Simulation summary

The complex formed by an Al-site vacancy and a C atom occupying an Al lattice site in alpha-Al2O3 (R-3c, no. 167) (charge +3, spin 5/2, about C1 symmetry, nucleus: Al with 6 O at 1.83 to 2.00 Å, 1.98 Å from the atom with the most spin) was studied in HSE06, where its quadrupole coupling eQVzz/h of ²⁷Al equals 5.61 MHz, its field-gradient asymmetry η equals 0.28, its net spin on the atom (in its Voronoi cell) equals -0.016 electrons, its net s spin on the atom (in its PAW sphere) equals -0.005 electrons, its net p spin on the atom (in its PAW sphere) equals -0.009 electrons and its net d spin on the atom (in its PAW sphere) equals -0.004 electrons.
Within DD-PBE0 on HSE06 geometries, C on N's site in wurtzite AlN (P63mc) (charge +1, spin 1, about C1 symmetry, nucleus: Al with 3 N at 1.85 Å and 1 C at 2.15 Å, 2.15 Å from the atom with the most spin) is found to have a quadrupole coupling eQVzz/h of ²⁷Al of 18.4 MHz and a net spin on the atom (in its Voronoi cell) of 0.073 electrons.